First-principles data

wurtzite-structure GaN containing 16.7 at.% magnesium and 16.7 at.% hafnium relative to total cations, stress-free, one quasi-random Ga32Mg8Hf8N48 cell, uniform polarization reversal through the layered hexagonal structure | r2SCAN+rVV10 | mean travel of the anions relative to the cations 1.216 Å | effective charge of an anion over its travel -3.00 e
In-substituted polar orthorhombic Hf$_{0.5}$Zr$_{0.5}$O$_{2}$ with In on 18.8% of cation sites and 4.69% of the O sites vacant to compensate it, stress-free, one quasi-random Hf13Zr13In6O61 cell, uniform polarization reversal with the polar and spacer layers swapping roles | r2SCAN+rVV10 (remark: the polar phase is strongly distorted; a more distorted form of the stress-free polar phase is lower) | mean travel of the anions relative to the cations 0.435 Å | effective charge of an anion over its travel -1.94 e
Ca-substituted polar orthorhombic HfO$_{2}$ with Ca on 3.12% of cation sites and 1.56% of the O sites vacant to compensate it, (111) film at -2% biaxial strain, one quasi-random Hf31CaO63 cell, uniform polarization reversal with the polar and spacer layers swapping roles | r2SCAN+rVV10 | mean travel of the anions relative to the cations 0.566 Å | effective charge of an anion over its travel -1.95 e
wurtzite-type Al$_{0.83}$Sc$_{0.17}$N with indium substituted on 8.33% of the cation sites, stress-free, one quasi-random Al36Sc8In4N48 cell, uniform polarization reversal through the layered hexagonal structure | r2SCAN+rVV10 | mean travel of the anions relative to the cations 1.157 Å | effective charge of an anion over its travel -2.99 e
HfO$_{2}$ (polar orthorhombic, Pca2_1) co-doped with La on 6.25% and Sc on 6.25% of cation sites, with charge-compensating vacancies on 3.12% of the O sublattice, stress-free, one quasi-random Hf28La2Sc2O62 cell, uniform polarization reversal with the polar and spacer layers swapping roles | r2SCAN+rVV10 | mean travel of the anions relative to the cations 0.491 Å | effective charge of an anion over its travel -1.95 e
polar orthorhombic (Pca21) HfO$_{2}$ with Gd on 6.25% of the cation sites and Ta on 6.25% of the cation sites, stress-free, one quasi-random Hf28Gd2Ta2O64 cell, uniform polarization reversal through the tetragonal structure | r2SCAN+rVV10 | mean travel of the anions relative to the cations 0.571 Å | effective charge of an anion over its travel -1.95 e
polar orthorhombic (Pca21) HfO2 with Ti on 3.12% of the cation sites, stress-free, one quasi-random Hf31TiO64 cell, uniform polarization reversal with oxygen crossing the cation planes, through Pbcm | r2SCAN+rVV10 | mean travel of the anions relative to the cations 0.688 Å | effective charge of an anion over its travel -2.04 e
wurtzite Al0.67Sc0.33N with Ca on 4.17% of the cation sites and Si on 4.17% of the cation sites, stress-free, one quasi-random Al28Sc16Si2Ca2N48 cell, uniform polarization reversal through the layered hexagonal structure | r2SCAN+rVV10 | mean travel of the anions relative to the cations 1.070 Å | effective charge of an anion over its travel -3.03 e
Y-substituted polar orthorhombic ZrO$_{2}$ with Y on 6.25% of cation sites and 1.56% of the O sites vacant to compensate it, (111) film at +1% biaxial strain, one quasi-random Zr30Y2O63 cell, uniform polarization reversal with oxygen crossing the cation planes, through Pbcm | r2SCAN+rVV10 | mean travel of the anions relative to the cations 0.744 Å | effective charge of an anion over its travel -2.01 e
ZrO$_{2}$, polar orthorhombic phase (Pca21), (111) film at -3% biaxial strain, uniform polarization reversal with the polar and spacer layers swapping roles | r2SCAN+rVV10 | mean travel of the anions relative to the cations 0.620 Å | effective charge of an anion over its travel -1.98 e
Hf$_{0.5}$Zr$_{0.5}$O$_{2}$ (polar orthorhombic, Pca2_1) co-doped with Y on 6.25% and Ga on 6.25% of cation sites, with charge-compensating vacancies on 3.12% of the O sublattice, stress-free, one quasi-random Hf14Zr14Y2Ga2O62 cell, uniform polarization reversal through the tetragonal structure | r2SCAN+rVV10 (remark: the tetragonal structure is distorted) | mean travel of the anions relative to the cations 0.437 Å | effective charge of an anion over its travel -1.96 e
wurtzite GaN with La on 8.33% of the cation sites, (0001) film at -2% biaxial strain, one quasi-random Ga44La4N48 cell, uniform polarization reversal through the layered hexagonal structure | r2SCAN+rVV10 | mean travel of the anions relative to the cations 1.352 Å | effective charge of an anion over its travel -2.91 e